Simulation summary

crystal, space group, functional, result
cubic HfIrCuAl, F-43m, PBEsol, "elastic constant C44 61.84 GPa; Drude plasma energy (mean over directions) 4.487 eV; resistivity times mean free path, ρλ (mean over directions) 11.25 10⁻¹⁶ Ω m²; Poisson's ratio (Hill average) 0.398; longitudinal speed of sound in a polycrystal 4.369 km/s; transverse speed of sound in a polycrystal 1.796 km/s"
In3Ga3P4As2, P3m1, PET-MAD-S 1.6+D3(BJ) (machine-learned potential), elastic constant C44 29.41 GPa; Poisson's ratio (Hill average) 0.279; Vickers hardness (empirical estimate) 5.425 GPa; longitudinal speed of sound in a polycrystal 4.899 km/s; transverse speed of sound in a polycrystal 2.712 km/s; elastic Debye temperature 314.3 K
trigonal ordered Hg0.125Zn0.875S0.5Se0.5, P3m1, Stillinger-Weber (force field), elastic constant C44 29.01 GPa; Poisson's ratio (Hill average) 0.332; longitudinal speed of sound in a polycrystal 4.716 km/s; transverse speed of sound in a polycrystal 2.368 km/s; elastic Debye temperature 282.5 K
cubic IrPtSi, F-43m, PBEsol, elastic constant C44 68.03 GPa; Poisson's ratio (Hill average) 0.332; longitudinal speed of sound in a polycrystal 5.031 km/s; transverse speed of sound in a polycrystal 2.521 km/s; elastic Debye temperature 342.6 K
In7NAs6, R3m, SevenNet-l3i5 (machine-learned potential), elastic constant C44 18.30 GPa; Poisson's ratio (Hill average) 0.347; Vickers hardness (empirical estimate) 2.671 GPa; longitudinal speed of sound in a polycrystal 3.711 km/s; transverse speed of sound in a polycrystal 1.797 km/s; elastic Debye temperature 199.3 K
Y2ZrZn, P4mm, MACE-MPA-0 (machine-learned potential), elastic constant C44 36.59 GPa; Poisson's ratio (Hill average) 0.269; longitudinal speed of sound in a polycrystal 4.028 km/s; transverse speed of sound in a polycrystal 2.263 km/s; elastic Debye temperature 255.3 K
MgHg3ZnTe5, R3m, PET-OMat-S (machine-learned potential), elastic constant C44 12.98 GPa; Poisson's ratio (Hill average) 0.311; longitudinal speed of sound in a polycrystal 2.906 km/s; transverse speed of sound in a polycrystal 1.521 km/s; elastic Debye temperature 154.9 K
trigonal SnGe7Si4, P3m1, PBEsol, elastic constant C44 38.12 GPa; Poisson's ratio (Hill average) 0.240; Vickers hardness (empirical estimate) 6.792 GPa; longitudinal speed of sound in a polycrystal 5.400 km/s; transverse speed of sound in a polycrystal 3.156 km/s; elastic Debye temperature 368.2 K
hexagonal Au3Cu2In, P-6m2, PET-OMat-S (machine-learned potential), elastic constant C44 36.72 GPa; Poisson's ratio (Hill average) 0.418; longitudinal speed of sound in a polycrystal 3.088 km/s; transverse speed of sound in a polycrystal 1.159 km/s; elastic Debye temperature 152.2 K
trigonal Hg2Zn4Se3Te3, P3m1, Stillinger-Weber (force field), elastic constant C44 18.76 GPa; Poisson's ratio (Hill average) 0.337; longitudinal speed of sound in a polycrystal 3.641 km/s; transverse speed of sound in a polycrystal 1.803 km/s; elastic Debye temperature 200.7 K
InBiS2, R3m, PET-OMAD-S (machine-learned potential), elastic constant C44 16.25 GPa; Poisson's ratio (Hill average) 0.313; longitudinal speed of sound in a polycrystal 3.041 km/s; transverse speed of sound in a polycrystal 1.587 km/s; elastic Debye temperature 179.8 K
Sc2SbSe, P-6m2, PET-MAD-S 1.6 (machine-learned potential), elastic constant C44 63.27 GPa; Poisson's ratio (Hill average) 0.244; longitudinal speed of sound in a polycrystal 5.167 km/s; transverse speed of sound in a polycrystal 3.007 km/s; elastic Debye temperature 347.3 K